At the r²SCAN+rVV10 level, the reaction Ru(EtCp)2 → C14H17Ru* + H* (by C-H scission; Ru(EtCp)2 = bis(ethylcyclopentadienyl)ruthenium) at a full inhibitor layer of aniline (bound by aniline → C6H6N* + ½ H2; 2.6 per nm²), less one molecule per cell, on Mo(110) (clean surface) (lateral cell area: 1.54 nm²) shows a transition-state Bader charge of the reacting Mo atom of 0.10 e, a transition-state Bader charge of the reacting C atom of -0.38 e and a transition-state Bader charge of the reacting H atom of -0.13 e.